First-principles data

| Formula | Case | Theory | Remark | Lower limit of log10 of the uptake rate on H-terminated Si over that on SiO2 (250 °C) | Lower limit of log10 of the uptake rate on H-terminated Si over that on SiO2 (350 °C) | Upper limit of log10 of the uptake rate on H-terminated Si over that on SiO2 (250 °C) | Upper limit of log10 of the uptake rate on H-terminated Si over that on SiO2 (350 °C) |
|---|---|---|---|---|---|---|---|
| Si(100)-(2×1), with one H on each dimer atom versus amorphous SiO2 with 4.1 OH per nm² | initial uptake of tricarbonyl(trimethylenemethane)ruthenium with no inhibitor, precursor at 10 Pa | transition-state theory on r²SCAN+rVV10 (no better than guessing on published processes) | this method missed its lab check on sticking probabilities; first steps on ideal surfaces, not a film's selectivity; one patch of a glass that a learned potential made; the limits are for a further step that takes 1 s or no time; the reference surface relaxed to a lower form; the slab has a lower form; this approach missed its lab check on selectivity; uptake on H-terminated Si is rough | -7.7 | -6.6 | -6.2 | -3.3 |